First-principles data

Calculations on the (10-13) hexagonal CrB2 surface in P63/mmc, #194 with r2SCAN meta-GGA yield a γ_surf of 2.57 J/m2.

With r²SCAN+U, we obtain for tetragonal Hf2TiO6 in P42/mnm, #136 (temperature: 300) a largest eigenvalue of κ_lat (r2SCAN+U, phonon BTE, T = 300 K) of 10.21 W m-1 K-1, a r2SCAN+U BTE mean phonon thermal conductivity at 300 K neglecting phonon-isotope scattering of 9.47 W m-1 K-1, a four-phonon contribution to the total scattering rate of heat-carrying phonons at 300 K (BTE, r2SCAN+U) of 8.7 %, a mean free path at which the normalized cumulative κph reaches 0.5 at 300 K in r²SCAN+U BTE calculations of 32.3 nm, a κL along a at 300 K (BTE, r2SCAN+U) of 8.94 W m-1 K-1 and a lattice thermal conductivity along the b axis at 300 K (BTE, r2SCAN+U) of 8.94 W m-1 K-1.